Simulation summary

interstitial O in a stack of orthorhombic Hf0.5Zr0.5O2 between TiN(111) electrodes, embedded 2.6 Å in the electrode at interface 1, 6.3×10¹³ cm⁻² by r2SCAN meta-GGA (remark: one site in one model; only metastable here) → d_min of the O atom (bond to Ti) 1.9 angstrom, charge state of the O atom by Bader charge partitioning -1.19 e
O on N's site in a stack of amorphous HfO2 and amorphous SiO2 between TiN(001) electrodes with 1.7 more O per nm², 4.2 Å inside the electrode from interface 1 (with the amorphous HfO2), at a site bonded to 6 Ti, 8.6×10¹³ per cm² by r2SCAN meta-GGA (remark: one site in one model) → d_min of the O atom (bond to Ti) 2.14 angstrom, charge state of the O atom by Bader charge partitioning -1.47 e
O on N's site in a stack of monoclinic HfO2(010) between TiN(001) electrodes with 7.5 more O per nm², 4.4 angstrom beneath interface no. 1 within the electrode, bonding partners 6 Ti, 9.4×10¹³ per square centimetre by r2SCAN meta-GGA (remark: one site in one model) → d_min of the O atom (bond to Ti) 2.15 angstrom, charge state of the O atom by Bader charge partitioning -1.42 e
interstitial oxygen in an amorphous ZrO2 stack between TiN(001) electrodes, embedded 3.2 Å in the electrode at interface 1, 8.6×10¹³ cm⁻² by r2SCAN meta-GGA (remark: one site in one model) → d_min of the O atom (bond to Ti) 1.89 angstrom, charge state of the O atom by Bader charge partitioning -1.14 e